Mg-doped, O-deficient tetragonal Hf$_{0.5}$Zr$_{0.5}$O$_2$ (P42/nmc) with Mg on 3.12% of cation sites and compensating vacancies on 1.56% of O sites, epitaxially strained to the (001) plane of the polar phase at -3% biaxial strain, in its own lowest-energy orientation, single Zr$_{16}$Hf$_{15}$MgO$_{63}$ SQS
functional: r2SCAN+rVV10
theoretical density: 8.276 g/cm³
effective polar optical phonon frequency: 216 cm-1

m-phase ZrO$_2$ (P21/c) with a silicon content of 3.12% of all cations, cell and ions relaxed to zero stress, single Zr$_{31}$SiO$_{64}$ SQS cell
functional: r2SCAN+rVV10
theoretical density: 5.749 g/cm³
effective polar optical phonon frequency: 355 cm-1

strontium- and zirconium-codoped wurtzite AlN, with 12.5% and 12.5% of cation sites occupied, respectively, cell and ions relaxed to zero stress, single Al$_{36}$Sr$_6$Zr$_6$N$_{48}$ SQS cell
functional: r2SCAN+rVV10
theoretical density: 3.912 g/cm³
effective polar-mode frequency perpendicular to the c-axis: 544 cm-1
effective polar phonon frequency along the c axis: 491 cm-1

wurtzite ZnO:Sc with 4.17% cation-site substitution and 2.08% of cation sites vacant for charge compensation, cell and ions relaxed to zero stress, single Zn$_{45}$Sc$_2$O$_{48}$ SQS cell
functional: r2SCAN+rVV10
theoretical density: 5.600 g/cm³
effective polar-mode frequency perpendicular to the c-axis: 404 cm-1
effective polar phonon frequency along the c axis: 328 cm-1

LiAl$_3$ (No. 221), randomly distributed substitutional Li on Al sites, 5.8 defects per 100 lattice sites, i.e. 8% of the Al sublattice
functional: GGA-PBEsol
calculated density: 2.15 g/cm³
relative volume difference from the pristine crystal with the same number of sites (uncertain by 0.5 percentage points or more): 0.4 %

solid Mo(C6H6)2, molecular crystal, space group Pa-3, 4 formula units per primitive cell, hypothetical packing copied from the Cr analogue
functional: rev-vdW-DF2
remark: the crystal wasn't fully relaxed
density ρ: 1.881 g/cm³
lattice constant: 9.62 Å
lowest optical phonon frequency at Γ: 41 cm-1

tetragonal (P42/nmc) HfO$_2$ doped with Si on 3.12% of the cation sites, plus uncompensated vacancies on 1.56% of the O sites, cell and ions relaxed to zero stress, single Hf$_{31}$SiO$_{63}$ SQS cell
functional: r2SCAN+rVV10
theoretical density: 10.387 g/cm³

solid In(acac)(Me)2, molecular crystal in the P$\bar{1}$ structure, primitive cell of 2 formula units
functional: rev-vdW-DF2
density ρ: 1.797 g/cm³
lowest optical phonon frequency at Γ: 35 cm-1

Gd-doped monoclinic ZrO$_2$ (P21/c) with Gd on 18.8% of cation sites and charge-compensating vacancies on 4.69% of O sites, cell and ions relaxed to zero stress, single Zr$_{26}$Gd$_6$O$_{61}$ SQS cell
functional: r2SCAN+rVV10
theoretical density: 6.145 g/cm³
effective polar optical phonon frequency: 332 cm-1

monoclinic HfO$_2$, space group P21/c, with Ba on 3.12% and Nb on 6.25% of cation sites, cell and ions relaxed to zero stress, single Hf$_{29}$Nb$_2$BaO$_{64}$ SQS cell
functional: r2SCAN+rVV10
theoretical density: 9.810 g/cm³
effective polar optical phonon frequency: 332 cm-1

Ta-doped monoclinic HfO$_2$ (P21/c) with 12.5% of cation sites doped and charge-compensating cation vacancies on 3.12% of cation sites, cell and ions relaxed to zero stress, single Hf$_{27}$Ta$_4$O$_{64}$ SQS cell
functional: r2SCAN+rVV10
theoretical density: 10.052 g/cm³
effective polar optical phonon frequency: 343 cm-1

K-doped monoclinic ZrO$_2$ (P21/c) with K on 6.25% of cation sites and charge-compensating vacancies on 4.69% of O sites, cell and ions relaxed to zero stress, single Zr$_{30}$K$_2$O$_{61}$ SQS cell
functional: r2SCAN+rVV10
theoretical density: 5.564 g/cm³
effective polar optical phonon frequency: 341 cm-1

monoclinic (P21/c) ZrO2 with Ce on 6.25% of the cation sites, clamped to the polar phase's (001) plane at -1% biaxial strain, in its own lowest orientation, one quasi-random Zr30Ce2O64 cell
functional: r2SCAN+rVV10
theoretical density: 6.015 g/cm³
effective polar optical phonon frequency: 351 cm-1

t-ZrO$_2$ (P42/nmc), epitaxially strained to the (111) plane of the polar phase at +1% biaxial strain, in its own lowest-energy orientation
functional: r2SCAN+rVV10
theoretical density: 6.029 g/cm³
effective polar optical phonon frequency: 198 cm-1

a-InGaZnO$_4$
functional: r2SCAN+rVV10
remark: a learned potential made the glass
mass density, ρ: 6.12 g/cm³

CuAl (C2/m), randomly placed Al vacancies, 3.0 per 100 lattice sites, or 6% of the Al sites
functional: GGA-PBEsol
calculated density: 5.50 g/cm³
relative volume difference from the pristine crystal with the same number of sites (uncertain by 0.5 percentage points or more): -1.4 %

moly disilicide (No. 139), O atoms dispersed at random in the lattice interstices, 5.8 for every 100 atomic sites of the perfect crystal
functional: GGA-PBEsol
calculated density: 6.18 g/cm³
relative volume difference from the pristine crystal with the same number of sites (uncertain by 0.5 percentage points or more): 4.5 %

nickel disilicide (No. 225), H atoms dispersed at random in the lattice interstices, 12.1 for every 100 atomic sites of the perfect crystal
functional: GGA-PBEsol
remark: many defects may have changed form on relaxing; not fully relaxed
calculated density: 4.75 g/cm³
relative volume difference from the pristine crystal with the same number of sites (uncertain by 0.5 percentage points or more): 2.7 %

solid Zr(hmds)2Cl2, molecular crystal, space group P212121, 4 formula units per primitive cell, hypothetical packing copied from the Ti analogue
functional: rev-vdW-DF2
remark: the real compound may be bridged, and far less volatile
density ρ: 1.307 g/cm³
smallest unit cell dimension: 12.572 angstrom
middle lattice constant: 13.259 angstrom
max(a, b, c): 14.717 angstrom

wurtzite AlN with Lu on 8.33% of the cation sites, (0001) film at -2% biaxial strain, one quasi-random Al44Lu4N48 cell
functional: r2SCAN+rVV10
theoretical density: 4.208 g/cm³
effective polar-mode frequency perpendicular to the c-axis: 680 cm-1
effective polar phonon frequency along the c axis: 613 cm-1

Hf$_{0.5}$Zr$_{0.5}$O$_2$:Ti (Pca2₁, Ti on 6.25% of cation sites), (111)-oriented film at -1% biaxial strain, single Hf$_{15}$Zr$_{15}$Ti$_2$O$_{64}$ special quasirandom structure
functional: r2SCAN+rVV10
theoretical density: 8.172 g/cm³
effective polar optical phonon frequency: 310 cm-1

magnesium- and titanium-codoped wurtzite GaN, with 8.33% and 8.33% of cation sites occupied, respectively, (0001)-oriented film at +2% biaxial strain, single Ga$_{40}$Mg$_4$Ti$_4$N$_{48}$ special quasirandom structure
functional: r2SCAN+rVV10
theoretical density: 5.491 g/cm³
effective polar-mode frequency perpendicular to the c-axis: 518 cm-1
effective polar phonon frequency along the c axis: 488 cm-1

polar Pca2₁ Hf$_{0.5}$Zr$_{0.5}$O$_2$ with cation-site fractions of 12.5% Ga and 12.5% Ta, cell and ions relaxed to zero stress, single Hf$_{12}$Zr$_{12}$Ga$_4$Ta$_4$O$_{64}$ SQS cell
functional: r2SCAN+rVV10
theoretical density: 8.289 g/cm³
effective polar optical phonon frequency: 288 cm-1

In-doped, O-deficient tetragonal HfO$_2$ (P42/nmc) with In on 6.25% of cation sites and compensating vacancies on 1.56% of O sites, epitaxially strained to the (111) plane of the polar phase at +2% biaxial strain, in its own lowest-energy orientation, single Hf$_{30}$In$_2$O$_{63}$ SQS
functional: r2SCAN+rVV10
remark: the tetragonal cell is distorted, and is tetragonal only on average
theoretical density: 10.135 g/cm³
effective polar optical phonon frequency: 229 cm-1

amorphous Mo$_3$Si (a-Mo$_3$Si), from a melt-quench simulation
functional: GGA-PBEsol
remark: not fully relaxed; a learned potential made the glass
mass density ρ: 8.83 g/cm³
volume change from the Pm-3n crystal with as many atoms (uncertain by 0.5 points or more): 4.3 %

crystalline Cr(CO)$_6$, crystalline molecular solid, Pnma symmetry, primitive-cell Z = 4
functional: rev-vdW-DF2
density ρ: 1.871 g/cm³
smallest unit cell dimension: 6.209 angstrom
middle lattice constant: 10.933 angstrom
max(a, b, c): 11.510 angstrom
lowest optical phonon frequency at Γ: 38 cm-1

Mg-doped monoclinic ZrO$_2$ (P21/c) with Mg on 3.12% of cation sites and charge-compensating vacancies on 1.56% of O sites, epitaxially strained to the (111) plane of the polar phase at 0% biaxial strain, in its own lowest-energy orientation, single Zr$_{31}$MgO$_{63}$ SQS
functional: r2SCAN+rVV10
remark: the monoclinic phase is strongly distorted
theoretical density: 5.659 g/cm³
effective polar optical phonon frequency: 275 cm-1

AlAu (No. 11), Au lattice sites left vacant at random, 6.0 defects per 100 lattice sites, i.e. 12% of the Au sublattice
functional: GGA-PBEsol
remark: the perfect host distorts too; a cell changed shape, which a film might not allow
calculated density: 10.2 g/cm³
relative volume difference from the pristine crystal with the same number of sites (uncertain by 0.5 percentage points or more): -3.6 %

Sc-doped, O-deficient tetragonal Hf$_{0.5}$Zr$_{0.5}$O$_2$ (P42/nmc) with Sc on 6.25% of cation sites and compensating vacancies on 1.56% of O sites, epitaxially strained to the (111) plane of the polar phase at 0% biaxial strain, in its own lowest-energy orientation, single Hf$_{15}$Zr$_{15}$Sc$_2$O$_{63}$ SQS
functional: r2SCAN+rVV10
theoretical density: 8.052 g/cm³
effective polar optical phonon frequency: 197 cm-1

wurtzite Al$_{0.75}$Sc$_{0.25}$N:Ti with 12.5% cation-site substitution and 4.17% of cation sites vacant for charge compensation, cell and ions relaxed to zero stress, single Al$_{28}$Sc$_{12}$Ti$_6$N$_{48}$ SQS cell
functional: r2SCAN+rVV10
theoretical density: 3.464 g/cm³
effective polar-mode frequency perpendicular to the c-axis: 604 cm-1
effective polar phonon frequency along the c axis: 390 cm-1

solid Zr(C7H13N2)2(NMe2)2 (C7H13N2 has SMILES CN=C(C)C=C(C)[N-]C), molecular crystal, space group P21/c, 4 formula units per primitive cell
functional: rev-vdW-DF2
density ρ: 1.342 g/cm³
unit-cell length along the unique axis: 13.181 angstrom

polar o-phase (Pca21) ZrO$_2$ containing uncompensated O vacancies at a site concentration of 3.12%, (111) thin film biaxially strained by +2%, Zr$_{32}$O$_{62}$ simulation cell
functional: r2SCAN+rVV10
theoretical density: 5.876 g/cm³
effective polar optical phonon frequency: 291 cm-1